CoLaGe2 (space group Cmmm) was studied in DFT-r2SCAN, where its La 5d projected DOS at the Fermi level (states/eV per La atom) equals 0.31, its La 4f projected DOS at the Fermi level (states/eV per La atom) equals 0.062, its Co 3d projected DOS at the Fermi level (states/eV per Co atom) equals 0.67, its Ge 4s projected DOS at the Fermi level (states/eV per Ge atom) equals 0.020 and its Ge 4p projected DOS at the Fermi level (states/eV per Ge atom) equals 0.20.
AuPt2Mn (space group I4/mmm) was studied in DFT-r2SCAN, where its Mn 3d projected DOS at the Fermi level (states/eV per Mn atom) equals 0.28, its Pt 5d projected DOS at the Fermi level (states/eV per Pt atom) equals 0.44 and its Au 5d projected DOS at the Fermi level (states/eV per Au atom) equals 0.18.
Zn2AgPd9 (space group P4/mmm) was studied in DFT-r2SCAN, where its Pd 4d projected DOS at the Fermi level (states/eV per Pd atom) equals 1.10, its Ag 4d projected DOS at the Fermi level (states/eV per Ag atom) equals 0.064 and its Zn 3d projected DOS at the Fermi level (states/eV per Zn atom) equals 0.008.
GaAgPdSc (space group F-43m) was studied in DFT-r2SCAN, where its Sc 3d projected DOS at the Fermi level (states/eV per Sc atom) equals 0.84, its Pd 4d projected DOS at the Fermi level (states/eV per Pd atom) equals 0.24, its Ag 4d projected DOS at the Fermi level (states/eV per Ag atom) equals 0.090, its Ga 4s projected DOS at the Fermi level (states/eV per Ga atom) equals 0.035 and its Ga 4p projected DOS at the Fermi level (states/eV per Ga atom) equals 0.53.
Within r2SCAN+rVV10, BiPdTi2 (space group P-3m1) is found to have a Ti 3d projected DOS at the Fermi level (states/eV per Ti atom) of 0.76, a Pd 4d projected DOS at the Fermi level (states/eV per Pd atom) of 0.17, a Bi 6s projected DOS at the Fermi level (states/eV per Bi atom) of 0.020 and a Bi 6p projected DOS at the Fermi level (states/eV per Bi atom) of 0.47.
LuMnSi (space group Pnma) was studied in DFT-r2SCAN, where its Lu 5d projected DOS at the Fermi level (states/eV per Lu atom) equals 0.84, its Lu 4f projected DOS at the Fermi level (states/eV per Lu atom) equals 0.004, its Mn 3d projected DOS at the Fermi level (states/eV per Mn atom) equals 0.82 and its Si 3p projected DOS at the Fermi level (states/eV per Si atom) equals 0.15.
PtSrGe (space group P-6m2) was studied in DFT-r2SCAN, where its Sr 4d projected DOS at the Fermi level (states/eV per Sr atom) equals 0.40, its Pt 5d projected DOS at the Fermi level (states/eV per Pt atom) equals 0.48, its Ge 4s projected DOS at the Fermi level (states/eV per Ge atom) equals 0.042 and its Ge 4p projected DOS at the Fermi level (states/eV per Ge atom) equals 1.06.
Within DFT-r2SCAN, CuIr2Zr3 (space group Cmmm) is found to have a Zr 4d projected DOS at the Fermi level (states/eV per Zr atom) of 0.66, an Ir 5d projected DOS at the Fermi level (states/eV per Ir atom) of 0.53 and a Cu 3d projected DOS at the Fermi level (states/eV per Cu atom) of 0.12.
Zn6Ca3Ge5 (space group Pmmn) was studied in DFT-r2SCAN, where its Ca 3d projected DOS at the Fermi level (states/eV per Ca atom) equals 0.23, its Zn 3d projected DOS at the Fermi level (states/eV per Zn atom) equals 0.011, its Ge 4s projected DOS at the Fermi level (states/eV per Ge atom) equals 0.019 and its Ge 4p projected DOS at the Fermi level (states/eV per Ge atom) equals 0.32.
Within DFT-r2SCAN, RuTaSrAs2 (space group I-4m2) is found to have a Sr 4d projected DOS at the Fermi level (states/eV per Sr atom) of 0.17, a Ta 5d projected DOS at the Fermi level (states/eV per Ta atom) of 0.79, a Ru 4d projected DOS at the Fermi level (states/eV per Ru atom) of 1.09, an As 4s projected DOS at the Fermi level (states/eV per As atom) of 0.026 and an As 4p projected DOS at the Fermi level (states/eV per As atom) of 0.19.
Sn3In5Ba2 (space group Ibam) was studied in DFT-r2SCAN, where its Ba 5d projected DOS at the Fermi level (states/eV per Ba atom) equals 0.32, its In 5s projected DOS at the Fermi level (states/eV per In atom) equals 0.083, its In 5p projected DOS at the Fermi level (states/eV per In atom) equals 0.26, its Sn 5s projected DOS at the Fermi level (states/eV per Sn atom) equals 0.061 and its Sn 5p projected DOS at the Fermi level (states/eV per Sn atom) equals 0.26.
SnCoMg (space group Pnma) was studied in DFT-r2SCAN, where its Co 3d projected DOS at the Fermi level (states/eV per Co atom) equals 0.52, its Sn 5s projected DOS at the Fermi level (states/eV per Sn atom) equals 0.018 and its Sn 5p projected DOS at the Fermi level (states/eV per Sn atom) equals 0.21.